Simulation summary

Compound  Space group  Case  Functional  Remark  Result
Ga2B3As3Sb2  Imm2  at 16 GPa  GGA-PBEsol  -  density of states within about 0.2 eV of the Fermi level 0.192 states/eV per atom
Ti2Ni2Si  Immm  -  HSE  -  density of states within about 0.2 eV of the Fermi level 0.513 states/eV per atom
Mn-In-Al compound MnInAl$_2$  I4/mmm  -  r²SCAN  -  density of states within about 0.2 eV of the Fermi level 0.449 states/eV per atom; mean Fermi velocity 7.441 10⁵ m/s; spin polarisation near the Fermi level -16.17 %; largest spin moment on one atom 3.653 μB
Fe-Zn compound FeZn$_2$  Cmcm  -  rMS-RPBEl  -  density of states within about 0.2 eV of the Fermi level 0.324 states/eV per atom; spin polarisation near the Fermi level -17.70 %; largest spin moment on one atom 2.537 μB
Li-Tl compound LiTl  Pm-3m  -  r²SCAN  -  density of states within about 0.2 eV of the Fermi level 0.323 states/eV per atom; mean Fermi velocity 13.74 10⁵ m/s
B2 InPd  -  -1.6% strain applied along the [110] axis  WC  -  density of states within about 0.2 eV of the Fermi level 0.361 states/eV per atom; mean Fermi velocity 9.725 10⁵ m/s
Au-Zn-Al compound AuZn$_2$Al  I-4m2  using the CuZn$_2$Al cell parameters  r²SCAN  -  density of states within about 0.2 eV of the Fermi level 0.302 states/eV per atom; mean Fermi velocity 9.830 10⁵ m/s; Drude plasma energy (mean over directions) 8.407 eV; Drude plasma energy (in the basal plane) 8.535 eV; Drude plasma energy (along c) 8.143 eV; resistivity times mean free path, ρλ (mean over directions) 8.561 10⁻¹⁶ Ω m²
Cu2Si  P-62m  on the lattice of Pd2Si  AM05  -  density of states within about 0.2 eV of the Fermi level 0.424 states/eV per atom
Nb-Pt compound Nb$_2$Pt  I4/mcm  -  MS-PBEl  -  density of states within about 0.2 eV of the Fermi level 0.842 states/eV per atom
Y-Al compound Y$_3$Al  Pm-3m  -  HSE  -  density of states within about 0.2 eV of the Fermi level 0.909 states/eV per atom; mean Fermi velocity 4.005 10⁵ m/s
Nb-Mo-Co compound NbMoCo$_2$  Cmmm  -  GGA-PBEsol  -  density of states within about 0.2 eV of the Fermi level 0.951 states/eV per atom; mean Fermi velocity 4.148 10⁵ m/s; shear modulus (Hill average) 82.44 GPa; Young's modulus (Hill average) 223.0 GPa; Drude plasma energy (mean over directions) 6.706 eV; resistivity times mean free path, ρλ (mean over directions) 5.671 10⁻¹⁶ Ω m²
La-Y-Pt compound LaYPt$_2$  Amm2  -  r²SCAN  -  density of states within about 0.2 eV of the Fermi level 0.651 states/eV per atom; mean Fermi velocity 4.903 10⁵ m/s
Sc3Ir2Ag  Cmmm  -  r²SCAN  -  density of states within about 0.2 eV of the Fermi level 0.481 states/eV per atom; Drude plasma energy (mean over directions) 5.043 eV; resistivity times mean free path, ρλ (mean over directions) 11.60 10⁻¹⁶ Ω m²
V2Mn3Si  R-3m  -  WC  doubtful  density of states within about 0.2 eV of the Fermi level 1.078 states/eV per atom; spin polarisation near the Fermi level 45.97 %; largest spin moment on one atom 1.304 μB
W$_2$LaSi$_2$C  P4/mmm  -  GGA-PBEsol  -  density of states within about 0.2 eV of the Fermi level 0.420 states/eV per atom; shear modulus (Hill average) 121.2 GPa; Young's modulus (Hill average) 300.5 GPa; elastic constant C11 448.3 GPa; elastic constant C12 86.18 GPa; elastic constant C13 90.30 GPa
W-Mo compound WMo$_2$  P4/nmm  -  HISS  doubtful  density of states within about 0.2 eV of the Fermi level 0.409 states/eV per atom